Calculated properties

harmonic transition-state theory on optB88-vdW//rev-vdW-DF2 gives the reaction H2* → 2 H* on Al-terminated γ-TiAl(110) (remark: the same calculation in rev-vdW-DF2 missed its lab check on barriers; a lower path, on which other bonds change too, may exist) a decadic logarithm of the forward rate coefficient in s⁻¹ at 200 °C of 0.8, a decadic logarithm of the forward rate coefficient in s⁻¹ at 300 °C of 2.4, a decadic logarithm of the forward rate coefficient in s⁻¹ at 400 °C of 3.4, a log₁₀(k_−1/s⁻¹), reverse step, per site with θ = 1 for each reacting adsorbate, T = 300 °C of -3.4 and a log10 of the reaction probability per gas-surface collision at 300 °C of -9.2.

DFT-PBEsol gives randomly distributed Re vacancies in intermetallic Re<sub>2</sub>Al [I4/mmm] (c = 6.2/100 per lattice site, or 9% relative to Re sites only) a minimum Al–Al nearest-neighbor distance of 2.70 Å, a shortest Al–Re distance of 2.56 Å and a minimum Re–Re nearest-neighbor distance of 2.45 Å.

DFT-PBEsol gives the band of the symmetric C-H stretch of CH3 bonded to C (2 modes per cell) at the reacting site after the step O-H* + Hf(MeCp)2Me(OMe) → O-Hf(MeCp)2(OMe)* + CH4 on alpha-cristobalite SiO<sub>2</sub> (101) surface carrying 4.9 × 10¹⁴ single silanols/cm² (A<sub>cell</sub> = 1.6 nm²) (remark: such values missed their lab check in r2SCAN+rVV10; the product may have lower forms) a harmonic freq. (intensity-weighted avg.) of 2953 cm-1.

DFT-PBEsol predicts that intermetallic VRh<sub>3</sub> [Pm-3m] (remark: not checked against measurements) has a Fermi surface area (both spin channels included) of 33.8 Å⁻², a Fermi velocity averaged over the Fermi surface of 5.81 ×10⁵ m/s and a DOS at E<sub>F</sub> of 0.559 states/(eV atom).

optB88-vdW//r2SCAN+rVV10 predicts that (1,3-cyclohexadiene)(p-cymene)ruthenium adsorbed on clean (0001) facet of Ru (slab cell with a surface area of 1.01 nm²) (remark: not checked against measurements; crowded by its periodic images; the adsorbed molecule has a nearly broken bond) has a molecular adsorption energy (negative if bound) of -2.74 eV.

r2SCAN+rVV10 gives H<sub>2</sub>Se adsorbate on a fluorinated m-HfO<sub>2</sub>(-111) slab, 18.3 F atoms/nm² (adsorbed without dissociation, 0.76/nm²) (remark: not checked against measurements; the surface is metastable, as it has a lower form; a bond of the surface opens) a ΔE<sub>ads</sub> (negative means binding) of -0.63 eV.

ωB97M-V//r2SCAN+rVV10 predicts that the reaction NH2* + H* → NH* + H2(g) (elimination from an adsorbed fragment; the group's H leaves with the other site's H) at two neighbouring top atoms (Ga-NH2 and Ga-H) on otherwise H-covered GaN(0001) (H on three top atoms in four, 1.05 nm² cell) (remark: not checked against measurements; the surface rearranged as it relaxed) has a reaction energy with products at infinite separation of 1.58 eV, a reaction energy to the adsorbed products, before desorption of 1.34 eV and an energy of desorption of the gaseous product of 0.24 eV.

HSE06 on r2SCAN geometries predicts that a Zn atom (bonded to 4 O; 3.76 Å from the defect) at an O vacancy holding one H (charge +1; as H on metal; the missing O was bonded to 1 Ga and 3 Zn; nearest metals Ga at 1.7 Å, Zn at 1.9 Å, Zn at 2.5 Å, Zn at 2.6 Å and Zn at 3.2 Å) in amorphous In-Ga-Zn oxide (In:Ga:Zn = 1:1:4) (remark: such values missed their lab check; a learned potential made the glass; includes a lasting rearrangement of the glass) has a C_Q (e²qQ/h) of ⁶⁷Zn of 26.7 MHz.

transition-state theory with Eckart tunneling on r2SCAN-D4//ωB97X-D3(BJ) (ωB97X-V for some structures) predicts that the gas-phase ligand exchange WOCl4 + AlH3 → WH(O)Cl3 + AlH2Cl (remark: not checked against measurements; in ωB97M-V at 300 °C it's limited by collisions, so only an upper bound; overstated, as the saddle lies below the reactants) has a log₁₀[k<sub>∞</sub>(100 °C)/(cm³ molec⁻¹ s⁻¹)] of -9.4, a log₁₀[k<sub>∞</sub>(200 °C)/(cm³ molec⁻¹ s⁻¹)] of -9.3, a log₁₀[k<sub>∞</sub>(300 °C)/(cm³ molec⁻¹ s⁻¹)] of -9.3 and a log₁₀[k<sub>∞</sub>(400 °C)/(cm³ molec⁻¹ s⁻¹)] of -9.3.

PBE0-D3(BJ)//ωB97X-D3(BJ) gives the gas-phase dissociative ionization e⁻ + WOF → WF⁺ + O + 2 e⁻ (remark: not checked against measurements) a thermodynamic energy threshold E<sub>thr</sub> at 0 K of 15.62 eV.

DFT-r2SCAN predicts that an O atom (bonded to 1 In and 2 Ga; 3.87 Å from the defect) at an O vacancy holding two H (charge +2; as one H on metal and a hydroxyl; the missing O was bonded to 2 In and 2 Zn; nearest metals Zn at 1.9 Å, Zn at 2.0 Å, In at 2.3 Å, In at 2.7 Å and Ga at 3.5 Å) in amorphous InGaZnO4 of low density (5.24 g/cm³) (remark: not checked against measurements; a learned potential made the glass; without the cell's charged background, about 0.2 eV higher per unit of positive charge; with the core hole its sign may differ) has an initial-state O 1s core-level shift (CLS) from the mean O binding energy in the defect-free film of -0.10 eV and an initial-state ΔBE(O 1s) vs. the same atom without the defect of 0.12 eV.

DFT-r2SCAN predicts that the Sb-Ga pair (Sb<sub>Sn</sub>–Ga<sub>Sn</sub>) in cassiterite (tin dioxide) (charge 0, atom: Ga with 6 O at 1.99 to 2.08 Å, part of the defect) has a ground-state q<sub>Bader</sub>(Ga) of 2.02 e.

DFT (LDA) predicts that tetragonal (P42/nmc) HfO2 with Sr on 3.12% of the cation sites and compensating vacancies on 1.56% of the O sites (clamped to the polar phase's (111) plane at -3% biaxial strain, in its own lowest orientation, one quasi-random Hf31SrO63 cell) (remark: the same calculation in r2SCAN+rVV10 missed its lab check; the tetragonal cell is distorted, and is tetragonal only on average) has a one third of the trace of the static dielectric tensor at fixed strain of 22.8, a static permittivity normal to the film at fixed strain, with its fourfold axis at about 55° to the film's normal of 20.0, a lowest principal static dielectric constant at constant strain of 17.9, an ε<sub>2</sub>^S (static, ε<sub>1</sub>^S ≤ ε<sub>2</sub>^S ≤ ε<sub>3</sub>^S, principal values) of 21.6 and a largest principal static dielectric constant at fixed strain of 28.8.

transition-state theory on rev-vdW-DF2//r2SCAN+rVV10 predicts that (benzene)(1,3-cyclohexadiene)ruthenium adsorbed on clean (110) facet of W (1.13 nm² surface unit cell, gas-phase pressure of 10 Pa) (remark: this method missed its lab check on desorption; crowded by its periodic images; the adsorbed molecule has a nearly broken bond) has a log10 of the fractional coverage of physisorbed or chemisorbed intact molecules in equilibrium with the gas at 250 °C, not counting reactions of 0.0.

HSE06-D3(BJ)//r2SCAN+rVV10 predicts that the reaction Ru(tmm)(CO)3 → Ru(tmm)(CO)2* + CO (Ru(tmm)(CO)3 = tricarbonyl(trimethylenemethane)ruthenium) at a full inhibitor layer of bis(dimethylamino)dimethylsilane (bound by SiMe2(NMe2)2 + H* → SiC4H12N* + C2H7N; 2.3 per nm²), less one molecule per cell, on hydroxylated m-ZrO<sub>2</sub>(-111), bridging OH coverage 4.5 nm⁻² (slab cell with a surface area of 1.33 nm²) (remark: not checked against measurements) has a final-state energy with products adsorbed, relative to reactants at infinite separation of -0.03 eV and a reaction energy between isolated reactants and isolated products of 0.13 eV.

r2SCAN + SOC + Boltzmann transport gives intermetallic Ta<sub>2</sub>Be [I4/mcm] (remark: the same calculation in r2SCAN missed its lab check; the mean free path is too short for Boltzmann transport to be reliable) a ρ<sub>ph</sub> along the a axis at 673 K of 97.9 μΩ-cm, a ρ<sub>c</sub>(673 K), phonon-limited of 62.3 μΩ-cm and a direction-averaged phonon-limited resistivity at 673 K of 82.3 μΩ-cm.